Calculated properties

cubic BiLi3, +2.4% equibiaxial strain in (001), other strain components zero; PBE; lowest zone-center optical phonon frequency (negative if imaginary) 138.6 cm-1
orthorhombic GeSi (Imm2); GFN1-xTB (tight binding); lowest zone-center optical phonon frequency (negative if imaginary) 54.35 cm-1
rhombohedral AlBi2FeO6 (R3); PBEsol (remark: not the ground state); lowest zone-center optical phonon frequency (negative if imaginary) 87.31 cm-1
cubic AlIn3P4 (P-43m), uniaxial [110] strain of +2%; PBEsol; lowest zone-center optical phonon frequency (negative if imaginary) 64.88 cm-1
trigonal PtS8Sn3 (P-3m1); rVV10; lowest zone-center optical phonon frequency (negative if imaginary) 19.69 cm-1
ZnCdGaAl3O8 (R3m), +1.5% biaxial strain in the (0001) plane; PBEsol; lowest zone-center optical phonon frequency (negative if imaginary) 144.5 cm-1
tetragonal Ba2HfO4 (I4/mmm), uniaxial [001] strain of -1%; PET-OMat-S (machine-learned potential); lowest zone-center optical phonon frequency (negative if imaginary) 84.87 cm-1
monoclinic Ge2S5SiSn (Cm); PET-OMat-S (machine-learned potential); lowest zone-center optical phonon frequency (negative if imaginary) -280.4 cm-1
cubic SrTiO3 (Pm-3m), +3% uniaxial strain along [001], other dimensions held; PBE; lowest zone-center optical phonon frequency (negative if imaginary) -242.3 cm-1
zinc-blende AsGa, (001)-plane biaxial strain: +1%; PBE; lowest zone-center optical phonon frequency (negative if imaginary) 252.0 cm-1
Ga2BP3 (Cc); LDA; lowest zone-center optical phonon frequency (negative if imaginary) 100.1 cm-1; mean clamped-ion dielectric constant 11.08; direction-averaged n(0) 3.328
rhombohedral Ge2SiSn (R3m); vdW-DF2; lowest zone-center optical phonon frequency (negative if imaginary) 49.58 cm-1